Simulation summary

When the neutral point defect v_Cr (site 1 of 3) in Cr5V3 [Cmmm] (32-atom cell, V-rich) is calculated with PBEsol, the ΔEf is 4.04 eV. We ran HSE06 on a neutral Ca vacancy in CaGa2O4 [Fd-3m] (28-atom cell, from the pure elements) (remark: doubtful: it includes the strain energy of another functional's geometry) and found that its ΔEf is 9.07 eV.